Q: What does rVV10 give for SrInF5 (space group P-1)?
A: The calculated band gap is 3.4 eV.

Q: What does HSEsol give for hexagonal gallium(III) sulfide (space group P6_1) (+2% equibiaxial strain in (11-20))?
A: The calculated band gap is 2.7 eV.
Measurements on unstrained Ga2S3 (Cc) find a band gap of 3.4 eV.

Q: What does HSE06 give for Hf2Se (space group P63/mmc)?
A: The calculated band gap is 0.0 eV.

Task: estimate the BEEF-vdW result for B19 MoRh.
Answer: calculated band gap 0.0 eV
Experiment gives MoRh (phase not stated) a band gap of 0 eV (a metal, no gap).